4H-SiC, Ge atom occupying a Si lattice site, 4H phase, q = 0, Si lattice site with 4 Si–C distances of 1.89–1.90 Å by r2SCAN → average Bader charge of 4 C atoms 2.0 Å from the defect center -2.47 e, average Bader charge of 11 Si atoms 3.1 Å from the defect center 2.77 e
monoclinic HfO2 [P2_1/c], C-H pair (C(O)–H(i)), charge -1, on the O site with 4 Hf at 2.14 to 2.25 Å, atom: C with 1 H at 1.11 Å, 4 Hf at 2.16 to 2.25 Å and 4 O at 2.65 to 2.77 Å, part of the defect by r2SCAN → ground-state Bader charge of C -1.47 e
SiO2(101) (α-cristobalite, single SiOH: 4.9 nm⁻²), C atom (in C4H12N, which has no bond to the surface; bonded to 2 H, N and C; one of 2 alike) of reacted HNEt2 (turned into C4H12N (with H from the slab, with no bond to the surface)), surface coverage 0.61 nm⁻² by r²SCAN on r²SCAN+rVV10 geometries (remark: other products may be lower) → ground-state Bader charge of C 0.31 e, C Bader charge (core-hole state, incl. hole charge) -0.78 e, gain in QTAIM electron population of the adsorbate due to the core hole (exaggerates the charge transfer) 0.08, range of initial-state C 1s core-level shifts among like atoms (max − min) 0.22 eV
gaseous N,N'-diisopropyl-N'',N''-dimethylguanidine (Hguan), C atom (bonded to H, N and 2 C; C-N 1.47 Å, C-C 1.52 to 1.53 Å), free gas-phase molecule by r²SCAN on r²SCAN+rVV10 geometries → ground-state Bader charge of C 0.39 e, C Bader charge (core-hole state, incl. hole charge) -0.74 e
hydroxylated α-Al2O3(0001), with 15.3 bridging OH per nm², C atom (in C5H5Ru; bonded to H, 2 C and Ru; one of 5 alike) of the adsorbed product of the step O-H* + RuCp2 → O-Ru(C5H5)* + CpH, coverage 0.73 per nm² by r²SCAN on r²SCAN+rVV10 geometries (remark: the product may have lower forms) → ground-state Bader charge of C -0.11 e, C Bader charge (core-hole state, incl. hole charge) -1.18 e, gain in QTAIM electron population of the adsorbate due to the core hole (exaggerates the charge transfer) 0.22, range of initial-state C 1s core-level shifts among like atoms (max − min) 0.28 eV
clean (110) surface of NiAl, C atom (bonded to H, N and 2 C; one of 2 alike) of intact adsorbed SiH3(NiPr2), surface coverage 1.08 nm⁻² by r²SCAN on r²SCAN+rVV10 geometries (remark: partly dissociated, with a bond stretched by over 18%) → ground-state Bader charge of C 0.37 e
amorphous Si3N4 with 4.3 NH2 and 4.3 NH per nm², C atom (in C4H8O; bonded to 2 H and 2 C; one of 2 alike) of reacted butanal (inserted into a surface Si-N bond), coverage 0.86 per nm² by r²SCAN on r²SCAN+rVV10 geometries (remark: one small patch, and a learned potential made the glass; the surface is metastable, as it has a lower form; other products may be lower) → ground-state Bader charge of C 0.09 e, C Bader charge (core-hole state, incl. hole charge) -1.08 e, gain in QTAIM electron population of the adsorbate due to the core hole (exaggerates the charge transfer) 0.21, range of initial-state C 1s core-level shifts among like atoms (max − min) 0.08 eV
bare Cu(100), C atom (bonded to 3 H and C) of intact adsorbed EtOH, coverage 0.99 per nm² by r²SCAN on r²SCAN+rVV10 geometries → ground-state Bader charge of C 0.05 e